First-principles data

reduced-density amorphous InGaZnO4 (ρ = 5.53 g cm⁻³), O atom (bonded to 3 In and 1 Zn; 3.64 Å from the defect) at an O vacancy holding one H (charge +1; as H on metal; the missing O was bonded to 3 In and 1 Zn; nearest metals In at 1.8 Å, In at 2.5 Å, In at 2.8 Å, In at 2.9 Å and Zn at 3.0 Å) by HSE06 on r2SCAN geometries (remark: such values missed their lab check; a learned potential made the glass) => oxygen-17 quadrupolar coupling C_Q 2.59 MHz